[r²SCAN with spin–orbit coupling] In4P6N12S in Cm, holes (remark: The undoped crystal's own electrons and holes change the coefficient by 10 μV/K or more up to 10¹⁹ per cm³ at 900 K, and the second set's often at heavier doping and lower temperature too. Those values hang on the gap, and on giving electrons and holes the same relaxation time. r2SCAN usually makes a gap too narrow. HSE06 gives these bands a gap of 1.52 eV): highest power factor over relaxation time (300 K) = 9.7 ×10¹⁰ W/(m K² s), highest power factor over relaxation time (600 K) = 14 ×10¹⁰ W/(m K² s), highest power factor over relaxation time (900 K) = 13 ×10¹⁰ W/(m K² s)